Computed values

## amorphous SiO2 surface bearing 4.1 OH per square nanometre, etch step (*O)3SiF + HF(g) → (*O)2SiF2 + *OH (HF breaking the Si-O back bond), Si site with initial d(Si–F) = 1.59 Å and d(Si–O) = 1.60, 1.63, 1.63 Å, 1.45 nm² supercell
r²SCAN+rVV10 results
remark: this method missed its lab check on barriers; one patch of a glass that a learned potential made; one site of one small amorphous model; the reference surface relaxed to a lower form; the surface is metastable, as it has a lower form
reaction barrier with respect to the adsorbed reactant: 1.29 eV

## hydrogen-passivated Si(100)-2×1 surface with one hydrogen atom on each dimer atom, etch step (*Si)2(*SiH)SiH + HCl(g) → (*Si)(*SiH)SiHCl + *SiH (HCl breaking the Si-Si back bond; doped with P; P in place of a subsurface Si, two bonds from the site), 1.18 nm² supercell
r²SCAN+rVV10 results
remark: this method missed its lab check on barriers; a state is metallic, and so sensitive to the k-mesh; for very heavy doping, and the dopant's effect is uncertain by about 0.1 eV; other bonds change too
reaction barrier measured from the adsorbed initial state: 1.34 eV
TS energy relative to isolated reactants: 1.14 eV
reverse barrier from an intermediate: 0.94 eV
overall barrier height (largest energy of any state relative to any preceding state): 1.34 eV

## β-Si3N4(0001) with NH2 at 6.0 × 10¹⁴ cm⁻² and NH at 6.0 × 10¹⁴ cm⁻², reaction Ta-N-H* + Ti(NMe2)4 → Ta-N-Ti(NMe2)3* + HNMe2 (next cycle's ligand exchange; following N-H* + TaCl5 → N-TaCl4* + HCl and then N-TaCl4* + NH3 → N-TaCl3(NH2)* + HCl and then N-TaCl3(NH2)* + NH3 → N-TaCl2(NH2)2* + HCl and then N-TaCl2(NH2)2* + NH3 → N-TaCl(NH2)3* + HCl and then N-TaCl(NH2)3* + NH3 → N-Ta(NH2)4* + HCl; the grafted Ta is bonded to one NH of the surface), 1.50 nm² surface cell
HSE06-D3(BJ)//r²SCAN+rVV10 results
remark: r2SCAN+rVV10 missed its lab check on barriers; a lower path may exist; other bonds change too
forward barrier relative to the initial state of the path: 0.66 eV
TS energy relative to isolated reactants: -0.45 eV
reverse activation barrier E_a,r with respect to the adsorbed products: 0.55 eV
overall energy barrier including desorption (largest rise from any state to a subsequent one): 0.75 eV

## α-phase Al2O3(0001) surface after hydroxylation, with an areal density of bridging OH of 15.3 nm⁻², reaction O-H* + O-Co(C5H5)* → (O)2Co* + CpH (later ligand exchange; following O-H* + CoCp2 → O-Co(C5H5)* + CpH; the grafted Co is bonded to one O and two OH of the surface), surface cell area 1.37 nm²
rev-vdW-DF2//r²SCAN+rVV10 results
remark: r2SCAN+rVV10 missed its lab check on barriers; a spin crossing wasn't calculated; the reference surface isn't in its lowest form; the surface rearranged as it relaxed
forward barrier, highest climb from a minimum to a saddle point: 1.59 eV

## Ge(111) with one F on each top Ge atom, etch step Br2(g) → Br (on a further Ge) + Br (on the site's own Ge), with the surface's Ge-Ge and Ge-Ge (the named bond) parted (the first reaction of Br2 near the Ge-Ge back bond of (*Ge)2GeF2; once the site has reacted with 1 F2), surface unit cell of 1.25 nm²
RPBE//r²SCAN+rVV10 results
remark: r2SCAN+rVV10 missed its lab check on barriers; an adsorbed atom starts beneath the surface; another bond may react more easily
reaction barrier with respect to the adsorbed reactant: 1.12 eV
transition state energy with respect to the separated reactants: 1.38 eV
reverse reaction barrier: 1.71 eV
highest overall barrier between any state and a later state on the energy profile: 1.38 eV

## pristine GaAs(110) surface with +1.5% strain applied in the surface plane, reaction Ga(CH3)3(g) → Ga(CH3)2* + CH3* (dissociative adsorption; Ga(CH3)2 goes to the As atom and CH3 to the Ga atom) at two bonded surface atoms (bare Ga and bare As), surface cell area 1.39 nm²
r²SCAN+rVV10 results
remark: this method missed its lab check on barriers; a lower path may exist; no saddle was found; the barrier from the intact adsorbed state is unknown
E_a from the start of the path: 0.00 eV

## otherwise adsorbate-free Si0.5Ge0.5(001) 2×1 surface, epitaxially strained to Si (−2.0%), reaction GeH2* → GeH* + H* (decomposition of an adsorbed fragment; the group's H moves to a surface Si atom that is two bonds from its site) bridging the two atoms of one dimer (Si and Si), surface cell area 2.36 nm²
r²SCAN+rVV10 results
remark: this method missed its lab check on barriers; one random arrangement of the alloy; the path was followed in a higher electronic state
activation energy: 0.74 eV

## monoclinic HfO2(001) ALD starting surface with 7.6 bridging hydroxyls (OH) per nm², reaction O-H* + AlCl3 → O-AlCl2* + HCl (first ligand exchange), surface cell area 1.06 nm²
ωB97M-V//r²SCAN+rVV10 results
remark: r2SCAN+rVV10 missed its lab check on barriers
activation energy with respect to the adsorbed reactant: 1.09 eV
E_TS relative to separated reactants: -1.93 eV
reverse barrier from an intermediate: 0.82 eV

## diamond(100)-(2×1), with one F on each dimer atom, etch step F(g) → F (on the site's own C), with the surface's C-C parted (the first reaction of F• near the C-C back bond of (*C)2(*CF)CF), 1.01 nm² cell
r²SCAN+rVV10 results
remark: this method missed its lab check on barriers; another bond may react more easily; semilocal DFT tends to lower or remove radicals' barriers
reaction barrier with respect to the adsorbed reactant: 2.26 eV
transition state energy with respect to the separated reactants: 2.15 eV
reverse reaction barrier: 1.10 eV